Calculated properties

[PBEsol] Mg2Cd2Zn2Se5S (C2) (remark: doubtful): average high-frequency dielectric constant = 6.323, isotropically averaged refractive index n(λ → ∞) = 2.514
[r²SCAN] Th7Te12 (P-6), neutral N_i center, supercell of 38 atoms, under tellurium-rich conditions: energy of formation = -2.88 eV
[PBEsol] Rh2NiAl (Fm-3m), (110) surface, 4.2 Å film: near-Fermi-level density of states (DOS, window half-width ≈ 0.2 eV) = 1.233 states/eV per atom, electron spin polarization in an energy window around EF = -32.05 %, maximum spin magnetic moment on a single atom = 0.813 Bohr magnetons
[PBEsol0] potassium manganese chloride (I4/mcm), Br_Cl center (2-fold site), site fraction 1/24: calculated max. energy gap near EF = 5.864 eV, calculated E_gap (HOMO-LUMO) = 5.864 eV, total spin magnetic moment of the cell = 0.000 Bohr magnetons, maximum spin magnetic moment on a single atom = 4.531 Bohr magnetons